formula  space group  method  remark  net magnetic moment [μB/atom]
tetragonal Nb11 Pt5  No. 121  r²SCAN  -  0.0
triclinic Ag2 F12 Sc1 Y1  No. 2  r2SCAN+rVV10  -  0.0
Cs2PoF6  P-3m1  r²SCAN  -  0.0
monoclinic As1 Ca2 Te4 Tl1  No. 11  r²SCAN  -  0.0
tetragonal F4 Mn1  No. 122  r2SCAN+U  -  0.0
Na4Mg5Se5Cl4  Pmn21  PBEsol  -  0.0
orthorhombic La1 O6 Rb1 Ti2  No. 38  r²SCAN  -  0.0
monoclinic F6 Hf1 Zn1  No. 14  r²SCAN  -  0.0
tetragonal Br2 Hg3 Se2  No. 115  r2SCAN+rVV10  -  0.0
cubic Cs3 Nb1 O4  No. 217  PBEsol  -  0.0
wolframite-type ScTaO$_{4}$  No. 13  r²SCAN  -  0.0
PbBiAsTe  P4/mmm  vdW-DF3-opt2  -  0.0
hexagonal N3 Na1  No. 191  r²SCAN  -  0.0
tetragonal F2 Sr2 Tl1  No. 139  r2SCAN+rVV10  -  0.0
monoclinic I6 Li2 Se1  No. 12  r2SCAN+rVV10  -  0.0
cubic Mo7 V1  No. 229  r²SCAN  -  0.0
tetragonal Al1 Se2 Tl1  No. 140  r2SCAN+rVV10  -  0.0
rhombohedral F6 N1 S2 Ta1  No. 148  HSE06  -  0.0
tetragonal Ga2 Se4 Zn1  No. 111  r2SCAN+rVV10  -  0.0
LiBeBr3  C2221  r2SCAN+rVV10  -  0.0
Li4SrTeS2  R-3m  HSE06  -  0.0
TaPt  P4/mmm  r2SCAN+rVV10  -  0.0
orthorhombic Cs2 P2 Pd1  No. 63  r2SCAN+rVV10  -  0.0
tetragonal Hg2 Se4 Sn1  No. 121  HSE06  -  0.0
tetragonal Ag2 B1 Ga1 Se4  No. 82  r2SCAN+rVV10  -  0.0
triclinic B1 Li1 O5 Zn3  No. 1  r²SCAN  -  0.0
hexagonal B1 Be3 Si2 Zr3  No. 189  r²SCAN  -  0.0
YZn2Ga6P8  R-3m  r²SCAN  -  0.0
Cs2LiBiBr6  P-3m1  r2SCAN+rVV10  -  0.0
hexagonal Nb1 V2  No. 194  r²SCAN  -  0.0
SrBr2F  I4/mmm  r2SCAN+rVV10  -  0.0
SmPO4  P6222  r²SCAN  4f moments left out  0.0